palladium silicide PdSi (Pnma, no. 62), freestanding nanowire (growth direction [100], diameter 0.64 nm), 12-atom Pd₆Si₆ repeat unit by RPBE on rescaled r²SCAN geometries → smeared DOS at E_F (Fermi level inside the gap) 0.534 states/(eV atom)
Ti (P6₃/mmc, no. 194), freestanding (0001) thin film (t = 0.23 nm), 1 monolayer by PBEsol on rescaled r²SCAN geometries → N(E_F) 1.85 states/(eV atom)